Simulation summary

1. gaseous Hf(EtCp)(NMe2)2, name: bis(dimethylamido)(ethylcyclopentadienyl)hafnium: ωB97M-V//ωB97X-D3(BJ) Hf 5d share of the orbital emptied by vertical ionization 64 %, Hf 6s share of the orbital emptied by vertical ionization 24 %, C 2p share of the orbital emptied by vertical ionization 6 %, share of the orbital emptied by vertical ionization that lies outside the free atoms' occupied shells 4 %, root-mean-square radius of the orbital emptied by vertical ionization 1.8 Å
2. α-Al<sub>2</sub>O<sub>3</sub>, zirconium dopant on an aluminum site: HSE06 (remark: less sure for a partly filled d or f shell; the host's gap may be too narrow; this method missed its lab check) transition level above valence band (+1/0) 6.12 eV, transition level below conduction band (+1/0) 1.99 eV, transition level above valence band (0/-1) 7.33 eV, transition level below conduction band (0/-1) 0.78 eV
3. Si(100)-(2×1) with Cl-saturated dimers (1 Cl on each dimer Si), one impact of a neutral 35 eV Ar atom, incident along the normal, aimed at a point 0.1 Å from the highest Si atom, on a line that passes 0.75 Å from Cl 1.9 Å above the top and 0.10 Å from Si at the top, slab at 0 K: r²SCAN molecular dynamics (remark: not checked against measurements; one trajectory, not a mean) number of the slab's bonds left broken (between the atoms that remain, after relaxing) 3, number of new bonds in the slab (between the atoms that remain, after relaxing) 3
4. isolated neutral Cr–I atom pair, ΔE = E<sub>pair</sub> − ΣE_atom, lowest electronic state identified: scalar-relativistic MP2 (remark: not checked against measurements) interaction energy (1 Å apart) 173.9 eV, interaction energy (1.1 Å apart) 113.1 eV, interaction energy (1.2 Å apart) 75.18 eV, interaction energy (1.3 Å apart) 49.44 eV, interaction energy (1.4 Å apart) 32.63 eV, interaction energy (1.5 Å apart) 21.20 eV